Formula	Space group	Functional	Result
Sr2Ag3AuAl4 intermetallic	P-4m2	r2SCAN	shear modulus 25.6 GPa; Young's modulus 68.1 GPa; Poisson ratio 0.33; density 6.11 g/cm³; hydrostatic bulk modulus 66.1 GPa; universal anisotropy index 0.76
ordered Sr0.5Ca0.5GaSi	P6_3/mmc	r2SCAN	resistivity times mean free path along worst axis 38.1 ×10⁻¹⁶ Ω m²
BaMnS3 (barium manganese sulfide)	Pnma	r2SCAN	quadrupole coupling size (Mn) 8.37 MHz; highest NQR line (Mn) 2.50 MHz
La2RuPdC	P4/mmm	r2SCAN	bulk modulus 102 GPa